| crystal | symmetry | theory | remark | result |
|---|---|---|---|---|
| t-ZrO$_2$(101) on top of hexagonal InN(0001)A | - | r2SCAN+rVV10 with HSE06 band edges | - | valence offset (film less substrate) -2.57 eV; conduction offset (film less substrate) 2.44 eV |
| rock-salt NbN(100)/rhombohedral BaTiO$_3$(11-20) | - | r2SCAN+rVV10 | - | shortest distance across 2.00 Å; interface dipole -0.560 eV |
| monolayer WTe$_2$ stacked on monolayer MoS$_2$ | - | r2SCAN+rVV10 with HSE06 band edges | - | electron barrier from the lower sheet into the upper 0.517 eV |
| P63/mmc VP(10-10) on F-43m BAs(110) | - | r2SCAN+rVV10 | this method failed a lab check: work of separation | work of separation 1.55 J/m² |
| Ge(TeO3)2 | P21/c | HSE06 | - | theoretical least direct gap 5.45 eV; theoretical band gap with spin-orbit coupling 5.30 eV |
| orthorhombic Na$_2$PtO$_2$(010)/cubic Ge(110), coincidence cell 2 | - | r2SCAN+rVV10 | - | work of separation 0.959 J/m²; shortest distance across 2.03 Å; interface dipole -1.93 eV |
| 3C-Ag(111)/tetragonal Ba$_2$PbO$_4$(110), coincidence cell 3 | - | r2SCAN+rVV10 | - | shortest distance across 2.22 Å; interface dipole 0.184 eV |
| cubic Ni$_3$Ge(111)/fcc Cu(111) | - | r2SCAN+rVV10 | - | work of separation 3.82 J/m²; shortest distance across 2.50 Å; contact potential 0.0738 eV |
| SrTiSi$_2$O$_7$ | Cmcm, No. 63 | r2SCAN | - | bulk modulus 105 GPa |
| cubic BaF$_2$(110) on top of orthorhombic YAlO$_3$(100), coincidence cell 2 | - | r2SCAN+rVV10 with HSE06 band edges | - | valence offset (film less substrate) -3.28 eV; conduction offset (film less substrate) -1.80 eV |
| 3C-Ag(100)/rhombohedral NaTmS$_2$(10-14), coincidence cell 2 | - | r2SCAN+rVV10 | - | shortest distance across 2.64 Å; interface dipole 0.928 eV |
| cubic CdS(110)/orthorhombic LaScO$_3$(001) | - | r2SCAN+rVV10 | - | work of separation 1.22 J/m²; shortest distance across 2.28 Å; interface dipole 0.883 eV |
| a-Al$_2$Mg$_2$O$_5$/GaN heterojunction | - | r2SCAN | a learned potential made the glass | insulator density 2.83 g/cm³; insulator's optical permittivity 2.68 |
| CdZn$_7$Se$_8$ | F-43m, No. 216 | r2SCAN | - | theoretical band gap 1.68 eV |
| HfW on amorphous HfO2 | - | r2SCAN | a learned potential made the glass; this method failed a lab check: effective work function on HfO₂ | effective work function 3.49 eV |
| PtGe$_2$/Si(100) | - | r2SCAN | - | interface energy 0.454 J/m² |
| monoclinic MoTe$_2$(001)/cubic HfC(100) | - | r2SCAN+rVV10 | - | work of separation 0.516 J/m²; shortest distance across 3.10 Å; contact potential 0.435 eV |
| Au3Sr on amorphous HfO2 | - | r2SCAN with HSE06 band edges | a learned potential made the glass; doubtful | hole barrier 4.34 eV |
| half-Heusler YPtSb(110)/cubic KCl(100) | - | r2SCAN+rVV10 | - | work of separation 0.563 J/m²; shortest distance across 2.81 Å; interface dipole 1.44 eV |
| Sr$_2$PdSn$_6$ | P-3m1, No. 164 | r2SCAN | - | shear modulus 21 GPa; Young's modulus 55 GPa |
| I-42d AgAlS2(110) on I-42d ZnGeP2(110) | - | r2SCAN+rVV10 with HSE06 band edges | - | valence offset (film less substrate) -1.21 eV; conduction offset (film less substrate) 0.110 eV |
| monoclinic TaON(111)/orthorhombic Li$_2$PdO$_2$(001) | - | r2SCAN+rVV10 | - | work of separation 1.27 J/m²; shortest distance across 1.89 Å; interface dipole 2.21 eV |
| CaHfO3/NaTaO3 on KTaO3(001) | - | a dielectric-dependent hybrid + spin-orbit coupling | this method failed a lab check: barrier for electrons | electron barrier from the first layer into the second -2.39 eV |
| Cu3Au-type NbIr$_3$(100)/α-CaF$_2$(111), coincidence cell 3 | - | r2SCAN+rVV10 | - | shortest distance across 2.09 Å; interface dipole 1.70 eV |
| VSi$_2$/InAlP$_2$(001) | - | r2SCAN | - | interface energy 1.43 J/m² |
| monolayer CdPSe$_3$ stacked on monolayer InSe | - | r2SCAN+rVV10 with HSE06 band edges | this method failed a lab check: barrier for holes | hole barrier from the lower sheet into the upper -0.218 eV |
| orthorhombic Ba$_2$ZnSb$_2$(010)/HfO$_2$(010) (Pbca) | - | r2SCAN+rVV10 | - | work of separation 1.15 J/m²; shortest distance across 2.54 Å; interface dipole -1.10 eV |
| orthorhombic PtSi(011)/orthorhombic CdP$_2$(100) | - | r2SCAN+rVV10 | this method failed a lab check: work of separation | work of separation 1.36 J/m² |
| face-centered cubic Au(111)/orthorhombic Sr$_3$Sn$_2$O$_7$(001), coincidence cell 2 | - | r2SCAN+rVV10 | - | shortest distance across 2.12 Å; interface dipole 0.269 eV |
| PtTl$_2$ | I4/mcm, No. 140 | r2SCAN | - | density 14.80 g/cm³; energy above competing phases 25 meV/atom; cohesive energy 3.39 eV/atom; states at Fermi level 0.36 per eV per atom |
| Ge/Al$_{0.125}$Ga$_{0.875}$As$_{0.25}$P$_{0.5}$Sb$_{0.25}$ interface (substrate: Ge(110)) | - | HSE06 + spin-orbit coupling | this method failed a lab check: barrier for electrons | electron barrier from the first layer into the second 0.311 eV |
| Nb$_3$Y/a-Al$_2$O$_3$ interface | - | r2SCAN with HSE06 band edges | a learned potential made the glass; doubtful | hole barrier 4.80 eV |